{"formula": "Mg2AsPS6", "sg": "R3", "xc": "mBEEF", "mean electron mass [m_e]": 0.80}
{"formula": "YZrAl6", "sg": "P-6m2", "xc": "PET-OMat-S (machine-learned potential)", "energy of formation [eV/atom]": -0.41}
{"formula": "ordered In0.5Ga0.25Al0.25Sb", "sg": "Amm2", "xc": "PBEsol+D3(BJ)", "remark": "doubtful: it includes the strain energy of another functional's geometry", "energy of formation [eV/atom]": -0.01}
{"formula": "Pd5PtAg2", "sg": "Immm", "xc": "r2SCAN+D3(BJ)-ATM", "theoretical band gap [eV]": 0.00}
{"formula": "KHCl2", "sg": "I4/mcm", "xc": "GGA-PBEsol", "density [g/cm³]": 2.011, "mean distance to the nearest neighbour [Å]": 1.976, "lattice constant a [Å]": 6.839, "lattice constant c [Å]": 7.839, "mean distance from the Cl site to its first shell of neighbours [Å]": 1.558}
{"formula": "CrB-type tantalum monoboride", "xc": "revTPSS", "density of states within about 0.2 eV of the Fermi level [states/eV per atom]": 0.212, "mean Fermi velocity [10⁵ m/s]": 6.572}
{"formula": "HgZn2S2Se", "sg": "Imm2", "xc": "GLLB-SC", "hole mass (harmonic mean over directions) [m_e]": 0.289}
{"formula": "Rb4SeTe", "sg": "P4/mmm", "xc": "r²SCAN", "remark": "doubtful", "hole mass (harmonic mean over directions) [m_e]": 2.740}
{"formula": "Au6In", "sg": "P4/mmm", "xc": "r²SCAN", "resistivity from phonons at 300 K (in the basal plane) [μΩ cm]": 14.43, "resistivity from phonons at 300 K (along c) [μΩ cm]": 14.45, "electron-phonon coupling constant λ": 0.503, "electrons' mean free path at 300 K [nm]": 9.581}
{"formula": "NiAs-type magnesium selenide", "case": "+1% biaxial strain in the (0001) plane", "xc": "GGA-PBEsol", "volume [Å³/atom]": 20.6}
{"formula": "Fr2NbOF5", "sg": "I4mm", "xc": "HSE", "theoretical smallest direct gap [eV]": 6.304}
{"formula": "Mg2Cd3ZnSe6", "sg": "C222", "xc": "PET-OMAD-S (machine-learned potential)", "energy of formation [eV/atom]": -0.79}
{"formula": "CdAuSn", "sg": "F-43m", "case": "on the lattice of AgAuSn", "xc": "r²SCAN", "density of states within about 0.2 eV of the Fermi level [states/eV per atom]": 0.289, "mean Fermi velocity [10⁵ m/s]": 11.84, "Drude plasma energy (mean over directions) [eV]": 7.057, "resistivity times mean free path, ρλ (mean over directions) [10⁻¹⁶ Ω m²]": 12.46}
{"formula": "CaAgZnSi2", "sg": "I-4m2", "xc": "PBEsol+SOC", "density of states within about 0.2 eV of the Fermi level [states/eV per atom]": 0.206}
{"formula": "tantalum phosphide", "sg": "P-62m", "xc": "GGA-PBEsol", "density of states within about 0.2 eV of the Fermi level [states/eV per atom]": 0.399}
{"formula": "potassium wolframate", "sg": "Fd-3m", "xc": "HSE", "theoretical band gap [eV]": 6.53}
{"formula": "cuprous nitride", "sg": "Pm-3m", "case": "+2.25% biaxial strain in the (001) plane, other dimensions held", "xc": "LAK", "energy relative to the unstrained cell [meV/atom]": 8.463, "mean in-plane stress, positive in tension [GPa]": 4.846}
{"formula": "Mg4SnZnO6", "sg": "C2/m", "xc": "HSE", "volume [Å³/atom]": 10.6}
{"formula": "LaGaOSe2", "sg": "Aem2", "xc": "HSE", "theoretical band gap [eV]": 2.07}
{"formula": "ordered In0.5Ga0.5BN2", "sg": "R3m", "xc": "r2SCAN+rVV10+SOC", "hole mass (harmonic mean over directions) [m_e]": 0.580}
{"formula": "La4Ir4NiPd", "sg": "C2/m", "xc": "r2SCAN-L", "density of states within about 0.4 eV of the Fermi level [states/eV per atom]": 0.622}
{"formula": "ordered InGa0.5Al0.5Sb0.5As2.5", "sg": "Cm", "xc": "r²SCAN", "theoretical smallest direct gap [eV]": 0.821}
{"formula": "GeSiC", "sg": "Imm2", "case": "-3% uniaxial strain along [100]", "xc": "optB88-vdW", "volume [Å³/atom]": 14.4}
{"formula": "Ba2TiNbO6", "sg": "Fm-3m", "xc": "PBEsol+DMFT", "largest lasting moment of a d shell in the paramagnet [μB]": 0.166, "largest instantaneous moment of a d shell [μB]": 1.425, "mass enhancement of the quasiparticles": 1.271}